r2SCAN predicts that Co2GeSi (space group P21, #4) (-1.5% axial strain in the [100] direction) has a largest Ge–ligand distance in the first coordination shell of 2.822 Å and an average lateral strain of 0.467 %.
r2SCAN gives Cu2GeHfO4 (space group P-3m1, #164) a ΔHf of -1.42 eV atom⁻¹.
GW (G₀W₀@PBE) gives InGaS2 (space group P-6m2, #187) a theoretical E_gap of 1.94 eV.
PBE predicts that ZrAs (zirconium monoarsenide) (space group Fm-3m, #225) has a ΔHf of -1.09 eV atom⁻¹.
vdW-DF-cx predicts that MgIr2Ge (space group Fm-3m, #225) has a near-Fermi-level density of states (DOS, window half-width ≈ 0.2 eV) of 0.317 states/eV per atom and a mean magnitude of the group velocity on the Fermi surface of 3.078 10⁵ m/s.
HSE06@PBE predicts that SnGe3O8 (space group C2/m) (+0.5% uniaxial strain along [001]) (remark: doubtful: the cell may not be fully relaxed) has a theoretical E_gap of 3.39 eV.
vdW-DF2 gives a two-dimensional structure of NiClI (+1% equibiaxial in-plane strain) a theoretical E_gap of 0.49 eV.
vdW-DF gives BaPbZr2O6 (space group Pmm2, #25) (+3% uniaxial deformation along [001], cell otherwise fixed) a ΔE vs. the undeformed cell of 5.594 meV/atom and a stress along the uniaxial loading direction (positive for tension) of 3.338 GPa.